According to optB88-vdW//rev-vdW-DF2, CH3C(CH3)C(CH3)CH3(ads) on Ru(10-15) (remark: the same calculation in rev-vdW-DF2 missed its lab check on binding energies) has a ΔG_ads (harmonic approximation, 200 °C, 10 Pa) of -0.57 eV, a ΔG_ads (harmonic approximation, 300 °C, 10 Pa) of -0.28 eV and a ΔG_ads (harmonic approximation, 400 °C, 10 Pa) of 0.00 eV.
At the optB88-vdW//rev-vdW-DF2 level, CH3CHO(ads) on W(110) (remark: the same calculation in rev-vdW-DF2 missed its lab check on binding energies) shows a ΔG_ads (harmonic approximation, 200 °C, 10 Pa) of -0.81 eV, a ΔG_ads (harmonic approximation, 300 °C, 10 Pa) of -0.54 eV and a ΔG_ads (harmonic approximation, 400 °C, 10 Pa) of -0.26 eV.
According to rev-vdW-DF2, SiO adspecies on the Si termination of NiSi2(111) (remark: this method missed its lab check on binding energies) has a ΔG_ads (harmonic approximation, 200 °C, 10 Pa) of -1.32 eV, a ΔG_ads (harmonic approximation, 300 °C, 10 Pa) of -1.07 eV and a ΔG_ads (harmonic approximation, 400 °C, 10 Pa) of -0.82 eV.
According to RPBE//rev-vdW-DF2, SiI4 adsorbed on Si-terminated tetragonal MoSi2(112) (remark: the same calculation in rev-vdW-DF2 missed its lab check on binding energies; an adsorbate has partly split; some starts fell apart, so it may be short-lived) has a ΔG_ads (harmonic approximation, 200 °C, 10 Pa) of 0.46 eV, a ΔG_ads (harmonic approximation, 300 °C, 10 Pa) of 0.71 eV and a ΔG_ads (harmonic approximation, 400 °C, 10 Pa) of 0.95 eV.
According to rev-vdW-DF2, IrF3(ads) on Ir(211) (remark: this method missed its lab check on binding energies; some starts fell apart, so it may be short-lived) has a ΔG_ads (harmonic approximation, 200 °C, 10 Pa) of -3.13 eV, a ΔG_ads (harmonic approximation, 300 °C, 10 Pa) of -2.84 eV and a ΔG_ads (harmonic approximation, 400 °C, 10 Pa) of -2.56 eV.
According to optB88-vdW//rev-vdW-DF2, H2O adspecies on the Al termination of RuAl(100) (remark: the same calculation in rev-vdW-DF2 missed its lab check on binding energies) has a ΔG_ads (harmonic approximation, 200 °C, 10 Pa) of 0.50 eV, a ΔG_ads (harmonic approximation, 300 °C, 10 Pa) of 0.71 eV and a ΔG_ads (harmonic approximation, 400 °C, 10 Pa) of 0.93 eV.
At the RPBE//rev-vdW-DF2 level, BH3 adsorbed on Cu(111) (remark: the same calculation in rev-vdW-DF2 missed its lab check on binding energies) shows a ΔG_ads (harmonic approximation, 200 °C, 10 Pa) of 0.30 eV, a ΔG_ads (harmonic approximation, 300 °C, 10 Pa) of 0.54 eV and a ΔG_ads (harmonic approximation, 400 °C, 10 Pa) of 0.77 eV.
At the RPBE//rev-vdW-DF2 level, atomic I adsorbed on N-terminated ε-TaN(10-11) (remark: the same calculation in rev-vdW-DF2 missed its lab check on binding energies) shows a ΔG_ads (harmonic approximation, 200 °C, 10 Pa) of -2.21 eV, a ΔG_ads (harmonic approximation, 300 °C, 10 Pa) of -2.00 eV and a ΔG_ads (harmonic approximation, 400 °C, 10 Pa) of -1.80 eV.
According to rev-vdW-DF2, Ni/Si-terminated NiSi(111) with adsorbed CH3CHNCH3 (remark: this method missed its lab check on binding energies) has a ΔG_ads (harmonic approximation, 200 °C, 10 Pa) of -0.78 eV, a ΔG_ads (harmonic approximation, 300 °C, 10 Pa) of -0.49 eV and a ΔG_ads (harmonic approximation, 400 °C, 10 Pa) of -0.20 eV.
At the optB88-vdW//rev-vdW-DF2 level, SiBr3N(CH3)2 adspecies on the Si termination of NbSi2(10-12) (remark: the same calculation in rev-vdW-DF2 missed its lab check on binding energies) shows a ΔG_ads (harmonic approximation, 200 °C, 10 Pa) of 0.58 eV, a ΔG_ads (harmonic approximation, 300 °C, 10 Pa) of 0.87 eV and a ΔG_ads (harmonic approximation, 400 °C, 10 Pa) of 1.15 eV.
At the rev-vdW-DF2 level, NO adsorbed on Pt(111) (remark: this method missed its lab check on binding energies) shows a ΔG_ads (harmonic approximation, 200 °C, 10 Pa) of -0.82 eV, a ΔG_ads (harmonic approximation, 300 °C, 10 Pa) of -0.57 eV and a ΔG_ads (harmonic approximation, 400 °C, 10 Pa) of -0.32 eV.
According to rev-vdW-DF2, AlCl3(ads) on Mo(111) (remark: this method missed its lab check on binding energies) has a ΔG_ads (harmonic approximation, 200 °C, 10 Pa) of -2.63 eV, a ΔG_ads (harmonic approximation, 300 °C, 10 Pa) of -2.37 eV and a ΔG_ads (harmonic approximation, 400 °C, 10 Pa) of -2.12 eV.
According to optB88-vdW//rev-vdW-DF2, AlH3 adsorbed on Al/Co-terminated CoAl(110) (remark: the same calculation in rev-vdW-DF2 missed its lab check on binding energies) has a ΔG_ads (harmonic approximation, 200 °C, 10 Pa) of -2.27 eV, a ΔG_ads (harmonic approximation, 300 °C, 10 Pa) of -2.04 eV and a ΔG_ads (harmonic approximation, 400 °C, 10 Pa) of -1.81 eV.
At the r2SCAN+rVV10//rev-vdW-DF2 level, CH3 on the Si/Ti-terminated C54 TiSi2(131) surface (a < b < c setting) (remark: the same calculation in rev-vdW-DF2 missed its lab check on binding energies) shows a ΔG_ads (harmonic approximation, 200 °C, 10 Pa) of -0.98 eV, a ΔG_ads (harmonic approximation, 300 °C, 10 Pa) of -0.74 eV and a ΔG_ads (harmonic approximation, 400 °C, 10 Pa) of -0.50 eV.
At the rev-vdW-DF2 level, atomic I adsorbed on Al/Ni-terminated NiAl(110) (remark: this method missed its lab check on binding energies) shows a ΔG_ads (harmonic approximation, 200 °C, 10 Pa) of -1.75 eV, a ΔG_ads (harmonic approximation, 300 °C, 10 Pa) of -1.55 eV and a ΔG_ads (harmonic approximation, 400 °C, 10 Pa) of -1.35 eV.
According to optB88-vdW//rev-vdW-DF2, the adsorbate cyclo[CH(CH3)CH2CH2CH2CH2] on an Al3Sc(111) slab with Al and Sc both in the terminating layer (remark: the same calculation in rev-vdW-DF2 missed its lab check on binding energies) has a ΔG_ads (harmonic approximation, 200 °C, 10 Pa) of 0.55 eV, a ΔG_ads (harmonic approximation, 300 °C, 10 Pa) of 0.79 eV and a ΔG_ads (harmonic approximation, 400 °C, 10 Pa) of 1.03 eV.
According to optB88-vdW//rev-vdW-DF2, SiCl4(ads) on Rh(211) (remark: the same calculation in rev-vdW-DF2 missed its lab check on binding energies) has a ΔG_ads (harmonic approximation, 200 °C, 10 Pa) of 0.29 eV, a ΔG_ads (harmonic approximation, 300 °C, 10 Pa) of 0.52 eV and a ΔG_ads (harmonic approximation, 400 °C, 10 Pa) of 0.76 eV.
At the optB88-vdW//rev-vdW-DF2 level, SiCl3I adspecies on the Si termination of TaSi2(10-12) (remark: the same calculation in rev-vdW-DF2 missed its lab check on binding energies) shows a ΔG_ads (harmonic approximation, 200 °C, 10 Pa) of 0.68 eV, a ΔG_ads (harmonic approximation, 300 °C, 10 Pa) of 0.93 eV and a ΔG_ads (harmonic approximation, 400 °C, 10 Pa) of 1.18 eV.
According to rev-vdW-DF2, Al(CH3CH(CH2)CH3)2(EtCp) adsorbed on Al/Ir-terminated IrAl(110) (remark: this method missed its lab check on binding energies) has a ΔG_ads (harmonic approximation, 200 °C, 10 Pa) of -1.68 eV, a ΔG_ads (harmonic approximation, 300 °C, 10 Pa) of -1.32 eV and a ΔG_ads (harmonic approximation, 400 °C, 10 Pa) of -0.96 eV.
According to r2SCAN+rVV10//rev-vdW-DF2, adsorbed CH3CH(CH3)NH2 on Al-terminated θ-CuAl2(001) (remark: the same calculation in rev-vdW-DF2 missed its lab check on binding energies) has a ΔG_ads (harmonic approximation, 200 °C, 10 Pa) of 0.03 eV, a ΔG_ads (harmonic approximation, 300 °C, 10 Pa) of 0.29 eV and a ΔG_ads (harmonic approximation, 400 °C, 10 Pa) of 0.54 eV.
At the RPBE//rev-vdW-DF2 level, Al/Rh-terminated RhAl(110) with adsorbed PH3 (remark: the same calculation in rev-vdW-DF2 missed its lab check on binding energies) shows a ΔG_ads (harmonic approximation, 200 °C, 10 Pa) of 0.08 eV, a ΔG_ads (harmonic approximation, 300 °C, 10 Pa) of 0.30 eV and a ΔG_ads (harmonic approximation, 400 °C, 10 Pa) of 0.53 eV.
At the optB88-vdW//rev-vdW-DF2 level, SiH3CH2CHCH2 adspecies on the Si termination of CoSi2(111) (remark: the same calculation in rev-vdW-DF2 missed its lab check on binding energies) shows a ΔG_ads (harmonic approximation, 200 °C, 10 Pa) of 0.76 eV, a ΔG_ads (harmonic approximation, 300 °C, 10 Pa) of 1.04 eV and a ΔG_ads (harmonic approximation, 400 °C, 10 Pa) of 1.32 eV.
According to RPBE//rev-vdW-DF2, Al(C2H5)Cl2 adspecies on the Al termination of Al3Ta(110) (remark: the same calculation in rev-vdW-DF2 missed its lab check on binding energies) has a ΔG_ads (harmonic approximation, 200 °C, 10 Pa) of 0.30 eV, a ΔG_ads (harmonic approximation, 300 °C, 10 Pa) of 0.57 eV and a ΔG_ads (harmonic approximation, 400 °C, 10 Pa) of 0.85 eV.
At the r2SCAN+rVV10//rev-vdW-DF2 level, chd adsorbed on Al-terminated γ-TiAl(110) (chd: 1,3-cyclohexadiene) (remark: the same calculation in rev-vdW-DF2 missed its lab check on binding energies; the slab's lower magnetic state isn't used) shows a ΔG_ads (harmonic approximation, 200 °C, 10 Pa) of 0.51 eV, a ΔG_ads (harmonic approximation, 300 °C, 10 Pa) of 0.75 eV and a ΔG_ads (harmonic approximation, 400 °C, 10 Pa) of 0.98 eV.
At the optB88-vdW//rev-vdW-DF2 level, CH3OH adsorbed on Ru/Si-terminated CsCl-type RuSi(110) (remark: the same calculation in rev-vdW-DF2 missed its lab check on binding energies) shows a ΔG_ads (harmonic approximation, 200 °C, 10 Pa) of 0.58 eV, a ΔG_ads (harmonic approximation, 300 °C, 10 Pa) of 0.81 eV and a ΔG_ads (harmonic approximation, 400 °C, 10 Pa) of 1.04 eV.
According to rev-vdW-DF2, CO adspecies on the Al termination of Al3Ti(110) (remark: this method missed its lab check on binding energies) has a ΔG_ads (harmonic approximation, 200 °C, 10 Pa) of -0.13 eV, a ΔG_ads (harmonic approximation, 300 °C, 10 Pa) of 0.10 eV and a ΔG_ads (harmonic approximation, 400 °C, 10 Pa) of 0.32 eV.
At the optB88-vdW//rev-vdW-DF2 level, SiCl2I2 adsorbed on Si-terminated tetragonal WSi2(112) (remark: the same calculation in rev-vdW-DF2 missed its lab check on binding energies; an adsorbate has partly split) shows a ΔG_ads (harmonic approximation, 200 °C, 10 Pa) of -0.54 eV, a ΔG_ads (harmonic approximation, 300 °C, 10 Pa) of -0.29 eV and a ΔG_ads (harmonic approximation, 400 °C, 10 Pa) of -0.05 eV.
According to optB88-vdW//rev-vdW-DF2, cyclo[CH2CH2CH2CHCH] adsorbed on Ni-terminated δ-Ni2Si(100) (axes b < a < c) (remark: the same calculation in rev-vdW-DF2 missed its lab check on binding energies) has a ΔG_ads (harmonic approximation, 200 °C, 10 Pa) of -0.24 eV, a ΔG_ads (harmonic approximation, 300 °C, 10 Pa) of 0.03 eV and a ΔG_ads (harmonic approximation, 400 °C, 10 Pa) of 0.30 eV.
At the r2SCAN+rVV10//rev-vdW-DF2 level, CH3NCH2 adsorbed on Si-terminated IrSi(011) (axes b < a < c) (remark: the same calculation in rev-vdW-DF2 missed its lab check on binding energies) shows a ΔG_ads (harmonic approximation, 200 °C, 10 Pa) of -0.67 eV, a ΔG_ads (harmonic approximation, 300 °C, 10 Pa) of -0.41 eV and a ΔG_ads (harmonic approximation, 400 °C, 10 Pa) of -0.14 eV.